crystal	symmetry	functional	result
Hf3Cu2Zn3	P-62m	r²SCAN	d_NN(Cu–Zn) 2.57 Å; d_NN(Hf–Cu) 2.69 Å
ScMg7	I4/mmm	r²SCAN	shortest Mg–Mg distance 3.11 Å; d_NN(Sc–Mg) 3.19 Å
Pt9Cu2Ag	P4/mmm	r²SCAN	d_NN(Pt–Cu) 2.72 Å; shortest Pt–Pt distance 2.72 Å; d_NN(Pt–Ag) 2.76 Å
C2H8N4O4Se	P-1	r2SCAN+rVV10	d_NN(H–N) 1.01 Å; d_NN(H–O) 1.01 Å; d_NN(C–O) 1.24 Å; d_NN(C–N) 1.31 Å; d_NN(O–Se) 1.67 Å
CsAg2CeCl6	R-3	r2SCAN+U	d_NN(Ag–Cl) 2.75 Å; d_NN(Ce–Cl) 2.78 Å; d_NN(Cs–Cl) 3.50 Å
Pu2Pt2In	P4/mbm	r²SCAN	shortest Pt–Pt distance 2.84 Å; d_NN(Pu–Pt) 2.87 Å; d_NN(Pt–In) 3.03 Å
Y5IrPd2	Pbam	r²SCAN	d_NN(Y–Ir) 2.72 Å; d_NN(Y–Pd) 2.98 Å
Y2Zn12Ga5	R-3m	r²SCAN	shortest Ga–Ga distance 2.49 Å; shortest Zn–Zn distance 2.53 Å; d_NN(Zn–Ga) 2.58 Å; d_NN(Y–Ga) 2.98 Å